Formula	Symmetry	Method	Nb4AsP3–Ta4AsP3 mixing energy (Cm endmembers as reference) [meV/atom]
Ta2Nb2AsP3	Cm	hybrid DFT (HSE06)	-1.273